Computed values

## BaAu2O2 [I41/amd, no. 141]
PBEsol results
total magnetic moment per atom: 0.00 Bohr magnetons per atom

## Ra2P2S6 [R-3m, no. 166], (0001) slab
r²SCAN+rVV10 results
surface energy σ: 0.23 J/m^2

## YBi22MoAs8Te24 [Cm], (001) surface
r²SCAN+rVV10 results
remark: may be polar
surface energy σ: 0.36 J/m^2

## Hf15Ti7RuWO48 [Cmm2, no. 35]
r2SCAN results
theoretical energy gap including spin-orbit interaction: 0.72 eV

## ordered Mg0.5Zn0.5SiP2 [I-4, no. 82]
HSE06 results
atomic volume: 20.0 Å³ per atom

## CoAlGeO5 [P-1], (-214) surface, no spin
r2SCAN results
surface energy σ: 1.80 J/m^2

## Hf2SnB3 [P-3m1, no. 164]
r2SCAN results
atomic volume: 13.1 Å³ per atom

## Zn6Sc5N9 [R-3m, no. 166]
r2SCAN results
theoretical Eg^dir: 0.48 eV

## Pt5In3 [Cmmm, no. 65]
r2SCAN results
total magnetic moment per atom: 0.00 Bohr magnetons per atom

## LaGe3 [R-3m], (10-14) surface
r2SCAN results
WF: 3.85 eV

## CuPS3 [P42/mnm, no. 136]
r²SCAN+rVV10 results
ΔEf: -0.30 eV atom⁻¹

## double perovskite Ca2AlNbO6, (110) slab
r2SCAN results
valence band maximum below the vacuum level: 5.41 eV

## CuBe3AlO5 [P63mc, no. 186]
PBEsol results
G: 117 GPa
tensile modulus: 295 GPa

## CaAl2O4 [P21/m, no. 11]
r2SCAN results
incompressibility: 156 GPa

## Fe12SiO(OH)26 [Cm, no. 8]
r²SCAN+U+rVV10 results
incompressibility: 25 GPa

## HfV15B16 [Pmm2, no. 25]
r2SCAN results
atomic volume: 9.2 Å³ per atom

## Sc18Hf4Zn41 [P1, no. 1], neutral Hf vacancy defect
r2SCAN results
change in net magnetic moment per vacancy: 0.98 μB

## Ti2Mo4CoAl [R-3m, no. 166], (12-38) slab
r2SCAN results
surface energy σ: 2.70 J/m^2

## ordered Hg0.25Cd0.75Se2 [R-3, no. 148]
G₀W₀@r²SCAN (with r²SCAN's spin-orbit coupling added) results
theoretical G0W0+SOC direct band gap: 1.34 eV
theoretical energy of the minimum direct gap above Eg in G₀W₀ with SO coupling: 0.23 eV

## CuBO2 [I-42d]
r²SCAN+U results
theoretical band gap: 2.05 eV

## GaAlO3 [Pna21, no. 33], (110) slab
r2SCAN results
surface energy σ: 1.84 J/m^2

## ordered CdSn0.5Si0.5As2 [I-4, no. 82]
r²SCANh results
total magnetic moment per atom: 0.00 Bohr magnetons per atom

## pyrite-type PtBi2, (210) slab
r²SCAN+rVV10 results
WF: 4.41 eV

## ZnO [Pm-3n]
PBEsol results
incompressibility: 116 GPa
experimental value: ZnO (hexagonal, P63mc): bulk modulus 143.5 GPa (single crystal, 293 K, Reuss value from single-crystal elastic constants)

## Ti9S10 [P63/mmc, no. 194]
r²SCAN+rVV10 results
mass density: 4.26 g/cm³
energy relative to competing phases: 45 meV atom⁻¹
cohesive energy (E_coh): 5.59 eV atom⁻¹
DOS(EF): 0.25 per eV per atom

## Ca5Ir3O12 [P-62m]
r2SCAN results
atomic volume: 12.2 Å³ per atom

## zircon-type YAsO4 [I41/amd, no. 141]
HSE06 results
theoretical Eg^dir: 6.10 eV

## Ta3C2 [P63mc, no. 186]
r2SCAN results
total magnetic moment per atom: 0.00 Bohr magnetons per atom

## GdGa18B5N24 [P1, no. 1], (012) slab
r2SCAN results
remark: may be polar
surface energy σ: 1.63 J/m^2

## TbGeSe3 [P21/c, no. 14]
r²SCAN+D4 results
ΔEf: -1.21 eV atom⁻¹

## LuBi3O6 [P-1, no. 2]
r²SCAN+U results
G: 21 GPa
tensile modulus: 53 GPa

## Ti2AuN [P63/mmc], rich: N
r2SCAN results
surface energy of the most stable facet and termination in the N-rich limit: 1.69 J/m^2
work function Φ for the most stable facet and termination at the N-rich limit: 4.04 eV